First-principles data

W(110) (clean surface), surface W atom (bonded to 10 W, and to Zn of the adsorbate; level with the adsorbate-free surface's top heavy atom; one of 3 alike) beside intact adsorbed ZnEt2, at a coverage of 0.88/nm² | r²SCAN on r²SCAN+rVV10 geometries (remark: at best metastable, as a reacted form is lower) | ground-state Bader charge of W 0.00 e | Bader charge on W in the core-hole state, including the charge of the hole -0.61 e